Ca2 F2 S1 (P-3m1, trigonal); HSE06 hybrid DFT; formation energy -3.34 eV per atom
AuAg4 (I4/mmm); MS0 (remark: doubtful: it includes the strain energy of another functional's geometry); formation energy -0.03 eV per atom
C2 Ta1 Zr1 (C2/m, monoclinic); DFT (PBEsol); formation energy -0.84 eV per atom
P1 Sr2 (R-3m, rhombohedral); r2SCAN-L (remark: doubtful: it includes the strain energy of another functional's geometry); formation energy -0.97 eV per atom
ordered InAlTe₂.₅S₀.₅ (Cm, monoclinic); r2SCAN+D3(BJ)-ATM; formation energy -0.52 eV per atom
Mn1 Pt3 Si4 Sr2 (P-4m2, tetragonal); r2SCAN meta-GGA (remark: doubtful: it includes the strain energy of another functional's geometry); formation energy -0.86 eV per atom
Na6AsPS8 (Pm); r2SCAN meta-GGA; formation energy -0.95 eV per atom
Sc4 Zn1 (I4/mmm, tetragonal); GAM (remark: doubtful: it includes the strain energy of another functional's geometry); formation energy -0.07 eV per atom